Q: What does DFT (r2SCAN) give for orthorhombic Tl2PdSe2 (Pbam, No. 55) (r2SCAN structure, axes c < a < b) (remark: without dispersion, so weakly bound layers or chains may lie too far apart; its Fermi surface is small, so slight doping could change this greatly; it has a gap, or nearly one, in some functional, so may be no metal)?
A: The average carrier speed at the Fermi level is 2.36 ×10⁵ m/s.

Task: estimate the r2SCAN+SOC result for monoclinic Nb2Te3 (C2/m, No. 12) (r2SCAN structure, axes b < c < a) (remark: without dispersion, so weakly bound layers or chains may lie too far apart).
Answer: average carrier speed at the Fermi level 2.10 ×10⁵ m/s

Q: What does DFT-PBEsol give for Sc2RuSi2 (C2/m) (r2SCAN structure, axes b < c < a)?
A: The average carrier speed at the Fermi level is 2.38 ×10⁵ m/s.

Task: estimate the LAK result for orthorhombic Mo2BC (molybdenum borocarbide) (Cmcm, No. 63) (r2SCAN structure, axes c < a < b) (remark: the lattice has imaginary phonons at 295 K in one or more functionals).
Answer: average carrier speed at the Fermi level 5.42 ×10⁵ m/s

Q: What does DFT-PBEsol give for tetragonal RuSn2 (I4/mcm, No. 140) (r2SCAN structure)?
A: The average carrier speed at the Fermi level is 6.30 ×10⁵ m/s.

Task: estimate the r2SCAN+SOC result for orthorhombic CaRhIn4 (Pmma, No. 51) (r2SCAN structure, axes b < c < a).
Answer: average carrier speed at the Fermi level 7.87 ×10⁵ m/s

Q: What does DFT (r2SCAN) give for CaIrIn4 (Pmma) (r2SCAN structure, axes b < c < a)?
A: The average carrier speed at the Fermi level is 7.63 ×10⁵ m/s.

Q: What does hybrid DFT (HSE06) give for monoclinic Zr2NiP (P21/m, No. 11) (r2SCAN structure, axes b < a < c)?
A: The average carrier speed at the Fermi level is 4.52 ×10⁵ m/s.